Calculated properties

Calculations on a Si dangling bond (backed by three C) near the interface of nitrided SiO2 on the polar faces of 4H-SiC (0.7 Å into the 4H-SiC from interface 1, the Si face, (0001), of 4H-SiC against nitrided SiO2, total charge 0, reaction: Si-H + H′2 → Si-H′ + HH′) with r2SCAN+rVV10 (remark: one path at one site in one model; the same calculation in HSE06 missed its lab check) yield a forward barrier of 2.43 eV, a reverse barrier of 2.43 eV and a reaction energy (final less initial state) of 0.00 eV. Calculations on an N vacancy near the interface of Al2O3 on GaN(0001) (3.5 Å into the GaN from interface 2, the N face, (000-1), of GaN against Al2O3, at a site bonded to 4 Ga) with TASK (remark: one site in one model; the same calculation in HSE06 missed its lab check) yield an effective correlation energy U (charge +1) of 2.65 eV and an effective correlation energy U (charge 0) of -0.02 eV. Calculations on the reaction O-H* + HfCl4 → O-HfCl3* + HCl at a full inhibitor layer of butylphosphonic acid (bound by BuPO3H2 + OH* → PC4H10O3* + H2O; 3.4 per nm²), less one molecule per cell, on model native oxide of Mo: a-MoO3, 4.1 OH nm⁻² (lateral cell area 1.46 nm², under 10 Pa of gas) with transition-state theory on rev-vdW-DF2//r2SCAN+rVV10 (remark: not checked against measurements; a structure isn't fully relaxed; from a constrained structure, not a true saddle; one patch of a glass that a learned potential made; the reference layer relaxed to a lower form; with estimated vibrations) yield a log10 of the net rate per site in s⁻¹, ignoring competing reactions (150 °C) of 4.2, a log10 of the net rate per site in s⁻¹, ignoring competing reactions (250 °C) of 4.0 and a log10 of the net rate per site in s⁻¹, ignoring competing reactions (350 °C) of 3.7. Calculations on a short-circuited metal-insulator-metal stack (metal: Al(111), insulator: wurtzite Al0.67Sc0.33N(0001)) (8 cation planes thick, ordered alloy with zigzag chains of the rarer cation, fcc Al strained to fit the film, abrupt single-domain model, with 1/3 N removed for each outermost cation at its top interface, polarized toward the top interface) with r2SCAN+rVV10 (remark: not checked against measurements; an electrode reconstructed) yield an out-of-plane zero-field polarization of the structure in the film's middle (counted from the layered hexagonal structure) of 104.3 μC/cm², an electric displacement field in the film's middle of 103.4 μC/cm² and an out-of-plane strain in the film's middle (relative to the bulk at the same in-plane lattice) of -0.1 %. Calculations on N_O in amorphous In-Ga-Zn-O (In:Ga:Zn = 2:1:1) (3-fold O site, pre-defect distances 1.83/1.88 Å to Ga and 2.12 Å to In) with DFT-r2SCAN (remark: a learned potential made the glass; not checked against measurements, and a related check on crystals missed; one site in one model) yield a reaction energy of filling the O vacancy (negative if favourable) (from ½N2, charge 0 when empty and -1 when filled, Fermi level at the conduction band minimum) of 0.12 eV and a reaction energy of filling the O vacancy (negative if favourable) (from ½N2, charge +2 when empty and -1 when filled, Fermi level at the conduction band minimum) of 1.00 eV. Calculations on an N atom (bonded to 2 H and C, and to Zn of the surface; donating 2 H bonds to O) of intact adsorbed aniline on hydroxylated wurtzite ZnO(0001), with 5.6 bridging OH per nm² (coverage 0.92 per nm²) with PBEsol ΔSCF on r2SCAN+rVV10 geometries (remark: not checked against measurements; the slab has an unscreened polarization field; a bond of the surface opens) yield a core-level N 1s binding-energy shift (relative to N bonded to 2 H and C in gaseous aniline) of -2.22 eV. Calculations on an interstitial C atom in wurtzite AlN (space group P6_3mc) (charge +2, atom: C with 1 N at 1.19 Å and 1 Al at 1.92 Å, part of the defect) with PBEsol ΔSCF on r2SCAN geometries (remark: such values missed their lab check) yield a core-level C 1s binding-energy shift (relative to C on N's site at charge -1) of 7.31 eV. Calculations on a surface Si atom (bonded to 3 Si, and to Cl of the adsorbate; 0.4 Å below the adsorbate-free surface's top heavy atom) beside intact adsorbed Si2Cl6 on bare (100)-oriented silicon surface with asymmetric dimers in a primitive (2×2) pattern (adsorbed at an areal density of 0.85/nm²) with HSE06 ΔSCF on r2SCAN+rVV10 geometries (remark: its lab check passed, but had no case like this; at best metastable, as a reacted form is lower) yield a core-level Si 2p3/2 binding energy (from the vacuum level of the adsorbate-free surface, calibrated to one measured line) of 105.37 eV and a core-level Si 2p3/2 binding-energy shift (relative to the substrate's own line) of 1.08 eV. With PBEsol + Landauer transport, we obtain for the asymmetric 21.8° grain boundary (1 -5 3)/(1 -17 5) (Σ21) in L12 Al3Sc (remark: the same calculation in r2SCAN missed its lab check on pure metals' clean boundaries) a specific resistance of 1.62 fΩ m², a mean electron reflection probability (incident from the (1 -5 3) grain) of 48.0 %, a mean electron reflection probability (incident from the (1 -17 5) grain) of 48.6 % and a Landauer conductance per area of 0.2972 ×10¹⁵ S/m². With r2SCAN+rVV10, we obtain for one Xe atom in hydrogenated amorphous carbon (a-C:H) with 36% H (modelled as C96H54) (at one cell's lowest site, centred 2.36 Å from the nearest atom of the undisturbed glass, closest contact Xe to H 2.67 Å, at rest) (remark: the glass is a bond-switching model) a harmonic wavenumber of the guest with the glass held still (highest mode) of 120 cm-1, a harmonic wavenumber of the guest with the glass held still (2nd highest mode) of 90 cm-1 and a harmonic wavenumber of the guest with the glass held still (3rd highest mode) of 40 cm-1. Calculations on the gas-phase dissociation NEt3 → NEt2 + C2H5 (parent molecule: triethylamine) with r2SCAN-D4//ωB97X-D3(BJ) (remark: not checked against measurements) yield a bond dissociation energy at 0 K of 2.70 eV. With ωB97M-V//ωB97X-D3(BJ), we obtain for gas-phase NH2⁺ formation via e⁻ + Cu(NH2)2 → Cu(NH2) + NH2⁺ + 2e⁻ (remark: not checked against measurements; the double hybrid and the other functionals disagree) a thermochemical threshold energy at 0 K of 13.76 eV. Calculations on B in place of one N atom 4.8 Å below the N-terminated ε-TaN(10-11) surface with BEEF-vdW on rescaled rev-vdW-DF2 geometries (remark: the same calculation in rev-vdW-DF2 missed its lab check on pure metals) yield a substitution energy (B taken from gaseous BH3 minus 3/2 H2, N returned to gaseous NH3 minus 3/2 H2) of 0.82 eV. Calculations on the reactant complex of the gas-phase abstraction Ir(acac)(CO)2 + H → Ir(CH3C(O)CHC(CH2)O)(CO)2 + H2 (doublet; acac: acetylacetonate) with ωB97X-D3(BJ) yield an entropy at 298 K and 1 bar relative to the separated reactants of -94.8 J/(mol K), a Ir-H distance (additional bond between the two reactants) of 1.64 Å, a Ir-H Mayer bond order (additional bond between the two reactants) of 0.83, a total Hirshfeld charge on the first reactant's atoms of 0.08 e and a net spin population on the first reactant's atoms of 0.83. With RPBE//r2SCAN+rVV10, we obtain for the reaction Al(CH3)3* → Al vacancy + Al(CH3)3(g) at a top Al atom (originally bonded to 5 F) on fivefold-coordinated site on the α-AlF3 (01-12) surface (1.92 nm² surface cell) (remark: not checked against measurements; a state may be metastable; includes a rearrangement of the surface) a desorption energy of the etch product of 0.51 eV. With DFT-PBEsol, we obtain for an isolated Mo adatom on one Pt layer pseudomorphic with Ir(111) (remark: the same calculation in r2SCAN+rVV10 missed its lab check on metal adatoms; functionals disagree on its spin; the added element's arrangement is assumed) an adsorption energy from the free atom (negative if bound) of -4.144 eV.